First-principles data

crystal	system	functional	remark	result
N on O's site with added F near the interface of amorphous Al2O3 on amorphous InGaZnO4	6.5 Å into the amorphous InGaZnO4 from interface 1	HSE06	one site in one model; one charge is only metastable; the glass itself may hold the carrier; includes a wider rearrangement of the stack; this method missed its lab check	trap energy ET − EV for the 0/-1 transition, with respect to the a-InGaZnO4 valence band 2.92 eV
oxygen vacancy (V_O) close to the interface between amorphous SiO2 and amorphous InGaZnO4	distance to interface 2 = 2.2 Å, in a-InGaZnO4, nearest neighbors 1 × Ga, 2 × Zn	HSE06	one site in one model; a metastable level; the glass itself may hold the carrier; this method missed its lab check	trap energy ET − EV for the +1/0 transition, with respect to the a-InGaZnO4 valence band 2.10 eV; conduction band minimum of amorphous InGaZnO4 minus the (+1/0) charge transition level 0.53 eV; trap energy ET − EV for the +1/0 transition, with respect to the a-SiO2 valence band 3.26 eV; conduction band minimum of amorphous SiO2 minus the (+1/0) charge transition level 4.21 eV
hydrogen interstitial close to the amorphous HfO2/amorphous InGaZnO4 interface	0.5 Å from interface 1 in a-HfO2, bonded to 1 O for q = +1 and to 1 In + 1 Zn for q = -1	TASK	one site in one model; one charge is only metastable; the same calculation in HSE06 missed its lab check	trap energy ET − EV for the +1/-1 transition, with respect to the a-InGaZnO4 valence band 3.01 eV